First-principles data

PET-OMat-S (machine-learned potential) predicts that VMnFeGa (F-43m) (+3.6% uniaxial strain along [111], other dimensions held) has an E(ε) − E(0) of 15.39 meV per atom and a uniaxial stress σ (positive in tension) of 10.90 GPa. PET-OMAD-S+D3(BJ) (machine-learned potential) gives orthorhombic hafnium oxide (Pmn21, orthorhombic) (+1.12% shear strain between [100] and [010]) an E(ε) − E(0) of 0.425 meV per atom and a shear stress of 1.124 GPa. PET-OMat-S (machine-learned potential) predicts that cubic Pd7Ge (Fm-3m, cubic) (+2.4% biaxial strain in the (001) plane, other dimensions held) has an E(ε) − E(0) of 15.99 meV per atom and an average in-plane stress (tensile positive) of 6.467 GPa. CHGNet 0.3.0 (machine-learned potential) predicts that hexagonal Ag3Cd (P63/mmc, hexagonal) (+0.75% biaxial strain in the (0001) plane) has an E(ε) − E(0) of 0.487 meV per atom and an average in-plane stress (tensile positive) of 0.521 GPa. SevenNet-0 (machine-learned potential) predicts that PdNi5Te6Se2 (R3m) (+2% biaxial strain in the (0001) plane, other dimensions held) has an E(ε) − E(0) of 8.284 meV per atom and an average in-plane stress (tensile positive) of 2.922 GPa. r²SCAN predicts that UCdO4 (Cmmm) (+1.6% uniaxial strain along [001]) has an E(ε) − E(0) of 2.834 meV per atom and a uniaxial stress σ (positive in tension) of 3.955 GPa. MACE-MPA-0 (machine-learned potential) predicts that orthorhombic V6ZrHfGe4 (Amm2, orthorhombic) (+2.4% biaxial strain in the (001) plane, other dimensions held) has an E(ε) − E(0) of 14.21 meV per atom and an average in-plane stress (tensile positive) of 5.514 GPa. r²SCAN gives trigonal silver aluminum sulfide (P3m1, trigonal) (+1% uniaxial strain along [11-20], other dimensions held) an E(ε) − E(0) of 0.714 meV per atom and a uniaxial stress σ (positive in tension) of 1.338 GPa. r2SCAN+D3(BJ) predicts that La2AsN (P4/mmm) (-1.2% uniaxial strain along [110]) has an E(ε) − E(0) of 2.028 meV per atom and a uniaxial stress σ (positive in tension) of -2.231 GPa. r²SCAN predicts that hexagonal Al4SiC4 (P63mc, hexagonal) (+1% uniaxial strain along [0001]) has an E(ε) − E(0) of 1.339 meV per atom and a uniaxial stress σ (positive in tension) of 3.854 GPa. GGA-PBEsol predicts that fcc gold (-0.75% biaxial strain in the (111) plane) (remark: doubtful) has an E(ε) − E(0) of 0.536 meV per atom. r2SCAN+rVV10 predicts that rhombohedral Bi4SSeTe4 (R3m, rhombohedral) (-2% uniaxial strain along [11-20]) has an E(ε) − E(0) of 2.450 meV per atom and a uniaxial stress σ (positive in tension) of -1.207 GPa. PET-OMat-S (machine-learned potential) gives tetragonal zircon BiVO4 (I41/amd) (+2.4% biaxial strain in the (001) plane, other dimensions held) an E(ε) − E(0) of 10.80 meV per atom and an average in-plane stress (tensile positive) of 4.441 GPa. PET-OMat-S (machine-learned potential) gives chalcopyrite copper gallium telluride (+3% uniaxial strain along [100], other dimensions held) an E(ε) − E(0) of 5.135 meV per atom and a uniaxial stress σ (positive in tension) of 1.921 GPa. GGA-PBEsol gives cubic Co5Ti (F-43m, cubic) (+2.25% biaxial strain in the (001) plane) (remark: doubtful) an E(ε) − E(0) of 10.27 meV per atom and an average in-plane stress (tensile positive) of 6.658 GPa. SevenNet-0 (machine-learned potential) gives triclinic InPdF6 (P-1, triclinic) (+2.4% uniaxial strain along [100]) an E(ε) − E(0) of 0.397 meV per atom and a uniaxial stress σ (positive in tension) of 0.380 GPa. MACE-MPA-0 (machine-learned potential) predicts that tetragonal Cr2Ti2N3 (I4/mmm, tetragonal) (+4.5% shear strain between [110] and [001]) has an E(ε) − E(0) of 5.289 meV per atom and a shear stress of 3.871 GPa. r2SCAN+D4 gives wurtzite InN (P63mc) (+2.25% shear strain between [1-100] and [11-20]) an E(ε) − E(0) of 1.378 meV per atom and a shear stress of 1.269 GPa. PET-MAD-S 1.6 (machine-learned potential) predicts that Ni3ZnO7 (R-3) (+1% biaxial strain in the (0001) plane) has an E(ε) − E(0) of 2.222 meV per atom and an average in-plane stress (tensile positive) of 3.514 GPa. vdW-DF-cx predicts that tetragonal ZnCdS2 (P-4m2, tetragonal) (+0.8% biaxial strain in the (110) plane) has an E(ε) − E(0) of 0.556 meV per atom and an average in-plane stress (tensile positive) of 0.461 GPa. rev-vdW-DF2 gives rhombohedral Ge6SnSe8 (R-3, rhombohedral) (+2.4% shear strain between [1-100] and [0001]) an E(ε) − E(0) of 0.249 meV per atom and a shear stress of 0.137 GPa. CHGNet 0.3.0 (machine-learned potential) gives PuCoC2 (Amm2) (+1.5% biaxial strain in the (001) plane) an E(ε) − E(0) of 2.975 meV per atom and an average in-plane stress (tensile positive) of 2.622 GPa. EAM (force field) predicts that rhombohedral Al12NiCu (R-3, rhombohedral) (-1.5% uniaxial strain along [11-20]) has an E(ε) − E(0) of 1.195 meV per atom and a uniaxial stress σ (positive in tension) of -1.622 GPa. GGA-PBEsol predicts that monoclinic Y5CsS8 (C2/m, monoclinic) (-3.6% biaxial strain in the (001) plane) has an E(ε) − E(0) of 22.73 meV per atom and an average in-plane stress (tensile positive) of -3.920 GPa. PET-OMat-S (machine-learned potential) predicts that monoclinic CaSiP2O8 (C2/c, monoclinic) (-2.4% uniaxial strain along [001]) has an E(ε) − E(0) of 2.818 meV per atom and a uniaxial stress σ (positive in tension) of -3.308 GPa. GGA-PBEsol predicts that orthorhombic uranium trioxide (P212121, orthorhombic) (+1.8% shear strain between [100] and [010]) has an E(ε) − E(0) of 1.472 meV per atom and a shear stress of 1.988 GPa. r²SCAN predicts that Magnéli phase Ti9O17 (+2% biaxial strain in the (010) plane, other dimensions held) (remark: doubtful) has an E(ε) − E(0) of 12.14 meV per atom. MACE-MPA-0 (machine-learned potential) gives ZnInGeAs3 (Cm) (+3% biaxial strain in the (001) plane, other dimensions held) an E(ε) − E(0) of 16.09 meV per atom and an average in-plane stress (tensile positive) of 3.148 GPa. PET-OMat-S (machine-learned potential) gives Zn6Hg2S6TeSe (Imm2) (+1.6% biaxial strain in the (001) plane) an E(ε) − E(0) of 2.499 meV per atom and an average in-plane stress (tensile positive) of 1.049 GPa. PET-MAD-S 1.6 (machine-learned potential) gives hexagonal AlHf4C2Se (P-6m2, hexagonal) (-0.75% biaxial strain in the (0001) plane) an E(ε) − E(0) of 1.668 meV per atom and an average in-plane stress (tensile positive) of -2.246 GPa. SevenNet-l3i5 (machine-learned potential) predicts that orthorhombic Nb3ZrSi2 (Fmm2, orthorhombic) (+1% biaxial strain in the (010) plane) has an E(ε) − E(0) of 2.557 meV per atom and an average in-plane stress (tensile positive) of 2.342 GPa. rev-vdW-DF2 predicts that monoclinic InSH (Pm, monoclinic) (+1% uniaxial strain along [001]) has an E(ε) − E(0) of 0.295 meV per atom and a uniaxial stress σ (positive in tension) of 0.499 GPa.